Simulation summary

ordered AlSb0.5As0.5 (space group #115), Li_Al defect, an ordered alloy by HSE06 -> distance between Li and its nearest neighbor As in the 0 charge state 2.42 Å, off-center displacement of Li (charge state 0) 0.50 Å, distance between Li and its nearest neighbor As in the -1 charge state 2.45 Å, off-center displacement of Li (charge state -1) 0.26 Å, distance between Li and its nearest neighbor As in the -2 charge state 2.48 Å, off-center displacement of Li (charge state -2) 0.13 Å
luzonite Ga0.75Al0.25As, Li_Ga defect, an ordered alloy by DD-RSH-CAM -> distance between Li and its nearest neighbor As in the 0 charge state 2.44 Å, off-center displacement of Li (charge state 0) 0.05 Å, distance between Li and its nearest neighbor As in the -1 charge state 2.39 Å, off-center displacement of Li (charge state -1) 0.04 Å, distance between Li and its nearest neighbor As in the -2 charge state 2.42 Å, off-center displacement of Li (charge state -2) 0.01 Å